According to rVV10, a neutral Sn-on-Hf antisite in Hf1 Se2 Sn1 Te2 in P-3m1 (supercell of 24 atoms) has a mean density of states in a window of roughly ±0.4 eV centred on EF of 0.306 states/eV per atom.

According to BEEF-vdW, a neutral H interstitial in Ba2Pt3Zn6 in P31m (33-atom cell) has a mean density of states in a window of roughly ±0.4 eV centred on EF of 0.367 states/eV per atom.

At the r2SCAN+SOC level, In3 Pt2 Rh2 Sc1 in Cm (remark: doubtful: the cells may differ in a second way, such as a distortion that only some of them made, so their differences needn't come from the stated change) shows a mean density of states in a window of roughly ±0.4 eV centred on EF of 0.371 states/eV per atom.

According to PBEsol, neutral C in an interstitial position in Cu1 Ir3 in C2/m (supercell of 36 atoms) has a mean density of states in a window of roughly ±0.4 eV centred on EF of 0.856 states/eV per atom.

At the PBEsol level, substitutional Hf on the Zr site (14-fold site) in Al1 N1 Zr3 in Cmcm (8.33% Hf-doped) shows a mean density of states in a window of roughly ±0.4 eV centred on EF of 0.609 states/eV per atom.

At the HSE06 level, K substituting for Sr in SrSi2 in R-3m (1 in 8) shows a mean density of states in a window of roughly ±0.4 eV centred on EF of 0.117 states/eV per atom.

At the PBEsol level, substitutional Co on the Ta site (10-fold site) in Si1 Ta2 in Pnma (1/16 substitution) shows a mean density of states in a window of roughly ±0.4 eV centred on EF of 0.494 states/eV per atom, a spin polarization near the Fermi level of -7.06 %, a M_tot per cell of 0.973 Bohr magnetons and a max. atomic spin moment ms of 0.709 Bohr magnetons.

At the r2SCAN+rVV10 level, a neutral Ni-site vacancy (next to 1 Pt and 7 Si) in Ni3 Pt1 Si5 in P3m1 (supercell of 36 atoms) shows a mean density of states in a window of roughly ±0.4 eV centred on EF of 0.291 states/eV per atom.

At the HISS level, Au4 Sc1 in C2/m (remark: doubtful: the average over energy may be far from the value at the Fermi level itself, and can even change the other way) shows a mean density of states in a window of roughly ±0.4 eV centred on EF of 0.220 states/eV per atom.

At the WC level, substitutional Hg on the Ga site (5-fold site) in Al4 Ga3 La2 Zn1 in P-4m2 (1/12 substitution) shows a mean density of states in a window of roughly ±0.4 eV centred on EF of 0.398 states/eV per atom.

According to r²SCAN, a neutral Ru-site vacancy (next to 6 Hf and 2 Zr) in Hf3 Ru4 Zr1 in Pmmm (supercell of 32 atoms) has a mean density of states in a window of roughly ±0.4 eV centred on EF of 0.281 states/eV per atom.

At the SG4 level, substitutional Sn on the Ga site in Ag3 Ga2 Sr1 in P6/mmm (1/12 substitution) shows a mean density of states in a window of roughly ±0.4 eV centred on EF of 0.453 states/eV per atom.

According to PBEsol, a neutral Nb-site vacancy (site 6 of 6) in Ir1 Nb14 Ta1 in Cmmm (supercell of 32 atoms) has a mean density of states in a window of roughly ±0.4 eV centred on EF of 1.130 states/eV per atom.

According to HSE06, La1 O1 Sn1 in P4/nmm has a mean density of states in a window of roughly ±0.4 eV centred on EF of 0.189 states/eV per atom.

According to r²SCAN, Rh5 Ru7 in P-6m2 has a mean density of states in a window of roughly ±0.4 eV centred on EF of 1.040 states/eV per atom.

At the HSE06 level, substitutional Cu on the Au site in yuanjiangite (AuSn) (1/16 substitution) shows a mean density of states in a window of roughly ±0.4 eV centred on EF of 0.288 states/eV per atom.